When the reaction MoCl5 → MoCl4* + Cl* (opening one of the surface's Si-N bonds) on amorphous Si3N4 functionalized with fluorine at 4.3 atoms/nm² and NH at 4.3 groups/nm² (lateral cell area: 1.16 nm²) is calculated with r²SCAN+rVV10 (remark: this method missed its lab check on barriers; its edge-sharing tetrahedra may be unusually reactive; one patch of a glass that a learned potential made; the slab has a lower form), the activation barrier (from the adsorbed state) is 0.53 eV and the transition-state energy (relative to the separated reactants) is -0.46 eV. When the ligand transfer F* + Al(CH3)3 → CH3* + AlF(CH3)2, which hands CH3 to a top Al atom (originally bonded to 2 O and 2 F) on fluorinated α-Al2O3(0001), with 10.2 F per nm² (1.37 nm² cell) is calculated with RPBE//r²SCAN+rVV10 (remark: r2SCAN+rVV10 missed its lab check on barriers; a higher saddle may lie on the way; the saddle may be that of another motion; the starting site has a lower form), the activation barrier (from the adsorbed state) is 0.11 eV, the transition-state energy (relative to the separated reactants) is -0.29 eV, the reverse barrier (from the adsorbed products) is 0.15 eV and the overall barrier (largest rise from any state to a later one, desorption included) is 0.11 eV. When the etch step *RuO + *F → RuOF(g) (the Ru is an adatom, and takes F from the terrace) on Ru(0001) with 8.9×10¹⁴ F/cm² on its terrace (lateral cell area of 1.01 nm²) is calculated with r²SCAN+rVV10 (remark: not checked against measurements; a structure isn't fully relaxed), the activation barrier (from the start of the path) is 0.02 eV and the reverse barrier (from the adsorbed products) is 1.10 eV. When the reaction MoCl5 → MoCl5* (in which the surface's Si-Si bond parts) on Si(100)-(2×1), with one H on each dimer atom (1.18 nm² cell) is calculated with HSE06-D3(BJ)//r²SCAN+rVV10 (remark: r2SCAN+rVV10 missed its lab check on barriers; a spin crossing wasn't calculated; a structure isn't fully relaxed; other bonds change too), the activation barrier (from the adsorbed state) is 0.66 eV and the transition-state energy (relative to the separated reactants) is -0.34 eV. When the reaction O-H* + ZrCp(NMe2)3 → O-Zr(C5H5)(NMe2)2* + HNMe2 (first ligand exchange) on hydroxylated monoclinic ZrO2(001) with 7.5 bridging OH/nm² (1.07 nm² slab cell) is calculated with HSE06-D3(BJ)//r²SCAN+rVV10 (remark: r2SCAN+rVV10 missed its lab check on barriers), the activation barrier (from the adsorbed state) is 0.14 eV, the transition-state energy (relative to the separated reactants) is -1.42 eV and the reverse barrier (from the adsorbed products) is 0.24 eV. We ran ωB97M-V//r²SCAN+rVV10 with a CCSD(T) cluster correction on the reaction Cl* + H* → HCl(g) (recombinative desorption) at the two atoms of one dimer (Si-Cl and Ge-H) on otherwise H-covered Si0.75Ge0.25(001)-2×1, strained to the lattice of Si (−1.0%) (2.36 nm² cell) (remark: r2SCAN+rVV10 missed its lab check on barriers; no saddle was found; one random arrangement of the alloy) and found that its activation barrier is 2.66 eV. When the reaction Si-N + HBr → Si-Br + H-N of one molecule with one Si-N bond in Si36N22C28H54 model of a-SiCN:H at 39 at% H (at the bond site of the lowest-energy saddle point identified) is calculated with rev-vdW-DF2 on r²SCAN+rVV10 geometries (remark: barely checked against measurements; the glass is a bond-switching model; probably about 0.2 eV too low, to judge by coupled cluster on molecules), the activation barrier (from the molecule's lowest state beside the bond) is 0.30 eV. When the reaction APTES → C9H22NO3Si* + H* (by N-H scission, with the H going to the surface's N; APTES = (3-aminopropyl)triethoxysilane) on pristine (100) surface of TiN (lateral cell area: 1.16 nm²) is calculated with r²SCAN+rVV10 (remark: this method missed its lab check on barriers; crowded by its periodic images), the activation barrier (from the adsorbed state) is 1.49 eV and the transition-state energy (relative to the separated reactants) is -1.49 eV. When the reaction WF6 → WF5* + F* (with further changes of bonds) on disordered RuO2 layer on Ru(0001), with 3.8 OH per nm² (a model of ruthenium's native oxide) (1.57 nm² cell) is calculated with rev-vdW-DF2//r²SCAN+rVV10 (remark: r2SCAN+rVV10 missed its lab check on barriers; includes a rearrangement of the surface; its electronic state is in doubt; one patch of a glass that a learned potential made), the activation barrier (from the adsorbed state) is 0.50 eV. We ran RPBE//r²SCAN+rVV10 on the reaction AsH3(g) → AsH2* + H* (dissociative adsorption) at the two atoms of one dimer (bare Ge and bare Ge) on clean Si(001)-2×1 capped by two atomic layers of Ge (2.36 nm² slab cell) (remark: r2SCAN+rVV10 missed its lab check on barriers) and found that its activation barrier (from the adsorbed state) is 0.79 eV, its transition-state energy (relative to the separated reactants) is 0.61 eV and its reverse barrier is 1.55 eV. When the reaction N2H4(g) → NH2* + NH2* (dissociative adsorption; NH2 goes to the Ga rest atom and NH2 to the Ga adatom) at an adatom and the nearest rest atom (bare Ga and bare Ga) on clean Ga-adatom GaN(0001)-(2×2) surface (1.05 nm² slab cell) is calculated with r²SCAN+rVV10 (remark: this method missed its lab check on barriers), the activation barrier (from the adsorbed state) is 1.15 eV, the transition-state energy (relative to the separated reactants) is -0.75 eV and the reverse barrier is 3.18 eV. When the reaction MoCl5 → MoCl4* + Cl* (dissociative adsorption) on Cu(110) clean surface (1.08 nm² slab cell) is calculated with rev-vdW-DF2//r²SCAN+rVV10 (remark: r2SCAN+rVV10 missed its lab check on barriers), the activation barrier (from the adsorbed state) is 0.21 eV, the transition-state energy (relative to the separated reactants) is -3.62 eV and the reverse barrier is 0.60 eV. When the etch step (*O)4Si + H2O(g) → (*O)3Si(OH) + *OH (H2O breaking the Si-O back bond) on bare α-quartz SiO2(0001), closed by siloxane bridges (periodic slab with a lateral area of 1.44 nm²) is calculated with r²SCAN+rVV10 (remark: this method missed its lab check on barriers; a higher saddle may lie on the way), the activation barrier (from the adsorbed state) is 2.40 eV, the transition-state energy (relative to the separated reactants) is 2.20 eV and the reverse barrier (from an intermediate) is 0.59 eV. We ran rev-vdW-DF2//r²SCAN+rVV10 on the reaction MoO2Cl2 → MoO2Cl* + Cl* (dissociative adsorption) on bare InP(110) (1.47 nm² cell) (remark: r2SCAN+rVV10 missed its lab check on barriers) and found that its activation barrier (from the adsorbed state) is 0.07 eV, its transition-state energy (relative to the separated reactants) is -1.27 eV and its reverse barrier is 0.45 eV. When the reaction Ge-H* + PCl3 → Ge-Cl* + PHCl2 on H-terminated Ge(100)-(2×1), one H per surface dimer atom (lateral cell area: 1.28 nm²) is calculated with HSE06-D3(BJ)//r²SCAN+rVV10 (remark: r2SCAN+rVV10 missed its lab check on barriers), the activation barrier (from the adsorbed state) is 1.23 eV and the transition-state energy (relative to the separated reactants) is 0.75 eV. We ran r²SCAN on r²SCAN+rVV10 geometries on the reaction Si-O + NH3 → Si-NH2 + H-O of one molecule with one Si-O bond in fluorinated silicate glass (SiOF) containing 7 at.% F (Si36F8O68 cell) (attack at Si 4-fold coordinated by O, leaving O 2-fold coordinated by Si with a 123° bond angle, one 1.63 Å bond chosen for low TS and product energies) (remark: barely checked against measurements; the glass is a bond-switching model; other bonds change too; probably about 0.2 eV too low, to judge by coupled cluster on molecules; includes the molecule's move from another atom, where it may react more easily) and found that its activation barrier (from the molecule's lowest state beside the bond) is 0.84 eV. When the ligand transfer F* + BCl3 → Cl* + BFCl2, which hands Cl to a top Zn atom (originally bonded to 4 F and 1 O) on F-terminated wurtzite ZnO(10-10) with 11.9 F/nm² (lateral cell area of 1.34 nm²) is calculated with r²SCAN+rVV10 (remark: this method missed its lab check on barriers; a higher saddle may lie on the way; no saddle was found; the surface is metastable, as it has a lower form), the activation barrier (from the start of the path) is 0.00 eV and the overall barrier (largest rise from any state to a later one, desorption included) is 0.43 eV. When the reaction C4H9S* → C4H8 + S* + H* at a full inhibitor layer of butanethiol (bound by BuSH + OH* → C4H9S* + H2O; 2.7 per nm²) on amorphous TiO2 with 4.1 OH per nm² (1.46 nm² cell) is calculated with rev-vdW-DF2//r²SCAN+rVV10 (remark: r2SCAN+rVV10 missed its lab check on layers' densities and losses; one patch of a glass that a learned potential made), the activation barrier is 1.99 eV. When the reaction Si-O + H2O → Si-OH + H-O of one molecule with one Si-O bond in amorphous Na2Si2O5 (at one 1.57 Å bond picked for a low transition state, with the attacked Si bonded to 4 O, and the leaving O to 1 Si and 3 Na at angles of 119°, 119° and 120° to the bond) is calculated with rev-vdW-DF2 on r²SCAN+rVV10 geometries (remark: barely checked against measurements; a learned potential made the glass; other bonds change too; probably about 0.2 eV too low, to judge by coupled cluster on molecules; the search is unsure in glasses with a metal; includes the molecule's move from another atom, where it may react more easily; the attacked bond doesn't fully break), the activation barrier (from the molecule's lowest state beside the bond) is 1.19 eV. When the reaction Si-O + H2O → Si-OH + H-O of one molecule with one Si-O bond in HfSiO4 (amorphous) (one scissile bond (1.59 Å, chosen for a low TS), attacked Si center bound to 4 O, leaving-group O to 1 Si and 1 Hf at 117° to the scissile bond) is calculated with rev-vdW-DF2 on r²SCAN+rVV10 geometries (remark: barely checked against measurements; a learned potential made the glass; other bonds change too; probably about 0.2 eV too low, to judge by coupled cluster on molecules; the search is unsure in glasses with a metal; includes the molecule's move from another atom, where it may react more easily; the attacked bond doesn't fully break), the activation barrier (from the molecule's lowest state beside the bond) is 1.37 eV. When the etch step HF(g) → F (on 3 Co) + H (on 3 Co) (HF breaking its H-F bond) on clean Co(0001) surface (lateral cell area of 0.84 nm²) is calculated with RPBE//r²SCAN+rVV10 (remark: not checked against measurements), the activation barrier (from the adsorbed state) is 0.61 eV, the transition-state energy (relative to the separated reactants) is 0.70 eV, the reverse barrier is 1.11 eV and the overall barrier (largest rise from any state to a later one) is 0.70 eV. We ran ωB97M-V//r²SCAN+rVV10 on the reaction O-H* + Zr(NMe2)4 → O-Zr(NMe2)3* + HNMe2 (first ligand exchange) on amorphous Ta2O5 with 4.7 OH groups per square nanometer (1.27 nm² slab cell) (remark: r2SCAN+rVV10 missed its lab check on barriers; a barrierless path may exist; a lower path may exist; one patch of a glass that a learned potential made) and found that its activation barrier (from the adsorbed state) is 0.06 eV, its transition-state energy (relative to the separated reactants) is -1.55 eV and its reverse barrier (from the adsorbed products) is 0.66 eV. We ran HSE06-D3(BJ)//r²SCAN+rVV10 on the reaction H(g) + H* → H2(g) (abstraction by a radical) at a surface C atom on H-covered diamond(001)-2×1 (1.01 nm² cell) (remark: r2SCAN+rVV10 missed its lab check on barriers) and found that its activation barrier (from the adsorbed state) is 0.24 eV, its transition-state energy (relative to the separated reactants) is 0.25 eV, its reverse barrier (from the adsorbed products) is 0.22 eV and its overall barrier (largest rise from any state to a later one, desorption included) is 0.25 eV. We ran HSE06-D3(BJ)//r²SCAN+rVV10 on the reaction Sn (adatom) + Ga (top layer) → Sn (top layer) + Ga (adatom) (an adatom's exchange into the top layer) on unpassivated clean GaAs(110) surface (1.35 nm² slab cell) (remark: not checked against measurements) and found that its activation barrier is 1.24 eV and its reverse barrier is 1.36 eV.